crystal	case	theory	EB(Al 2p3/2) − EB(substrate Al 2p3/2) [eV]	initial-state contribution to the Al 2p3/2 core-level shift relative to the substrate peak [eV]	core-hole screening contribution to the Al 2p3/2 BE shift relative to the substrate signal [eV]
bare α-Al2O3(1-102)	surface Al atom (bonded to 5 O, and to O of the adsorbate; 0.2 Å below the adsorbate-free surface's top heavy atom) beside intact adsorbed MeOH, coverage 0.82 per nm²	r2SCAN ΔSCF on r2SCAN+rVV10 geometries	0.10	-0.13	0.23